DFT results

PBEsol predicts that Hf at the Ti position in Al<sub>8</sub>PdTi<sub>2</sub> (space group P4/mmm, no. 123) (site fraction 1/8) has a density of states N(E) averaged over approximately E<sub>F</sub> ± 0.4 eV of 0.484 states/eV per atom.
optB88-vdW predicts that GaRhMg<sub>2</sub> (space group P6<sub>3</sub>/mmc, no. 194) has a density of states N(E) averaged over approximately E<sub>F</sub> ± 0.4 eV of 0.499 states/eV per atom.
HSE06 predicts that Se at the P position (site 1 of 2) in Sc<sub>4</sub>P<sub>3</sub>Te (space group P6<sub>3</sub>/mmc, no. 194) (site fraction 1/18) has a density of states N(E) averaged over approximately E<sub>F</sub> ± 0.4 eV of 0.240 states/eV per atom.
r²SCAN gives a neutral vacancy on the Pt sublattice in ZnPt<sub>2</sub>Ir (space group Cmmm, no. 65) (calculated in a cell of 32 atoms) a density of states N(E) averaged over approximately E<sub>F</sub> ± 0.4 eV of 0.707 states/eV per atom.
PBEsol predicts that a neutral vacancy on the Sb sublattice in In<sub>3</sub>SbSe<sub>2</sub> (space group I4/mmm, no. 139) (calculated in a cell of 30 atoms) has a density of states N(E) averaged over approximately E<sub>F</sub> ± 0.4 eV of 0.305 states/eV per atom.
LDA gives Zr5Si4 (space group P63/mcm) a density of states N(E) averaged over approximately E<sub>F</sub> ± 0.4 eV of 0.529 states/eV per atom.
PBEsol predicts that In<sub>2</sub>Au (space group I4/mcm, no. 140) has a density of states N(E) averaged over approximately E<sub>F</sub> ± 0.4 eV of 0.355 states/eV per atom.
HSE06 gives a neutral vacancy on the Ni sublattice (next to 4 Al, 5 Co and 3 Ni) in Al<sub>2</sub>Ni<sub>3</sub>Co<sub>2</sub> (space group C2/m, no. 12) (calculated in a cell of 28 atoms) a density of states N(E) averaged over approximately E<sub>F</sub> ± 0.4 eV of 0.304 states/eV per atom, a spin polarization near the Fermi level of -17.61 %, a net magnetic moment of the simulation cell (spin only) of 18.7 Bohr magnetons and a largest on-site spin moment of 2.061 Bohr magnetons.
PBEsol gives PdIr<sub>2</sub>Y<sub>3</sub> (space group Cmmm, no. 65) a density of states N(E) averaged over approximately E<sub>F</sub> ± 0.4 eV of 0.439 states/eV per atom.
HSE06 gives a neutral vacancy on the Ni sublattice (site 4 of 9) in Ni<sub>9</sub>PdCo<sub>3</sub>Fe<sub>3</sub> (space group Pm, no. 6) (calculated in a cell of 32 atoms) a density of states N(E) averaged over approximately E<sub>F</sub> ± 0.4 eV of 0.270 states/eV per atom, a spin polarization near the Fermi level of -27.34 %, a net magnetic moment of the simulation cell (spin only) of 44.41 Bohr magnetons and a largest on-site spin moment of 3.419 Bohr magnetons.
HSE06 predicts that C substituting for P (next to 3 Mo and 3 Ta) in TaWMo2P4 (space group P3m1) (1 in 16) has a density of states N(E) averaged over approximately E<sub>F</sub> ± 0.4 eV of 0.299 states/eV per atom.
r²SCAN gives Ti substituting for La in La2FeZnO6 (space group R-3) (1 in 8) (remark: doubtful: the cells may differ in a second way, such as a distortion that only some of them made, so their differences needn't come from the stated change) a density of states N(E) averaged over approximately E<sub>F</sub> ± 0.4 eV of 0.097 states/eV per atom and a spin polarization near the Fermi level of 67.19 %.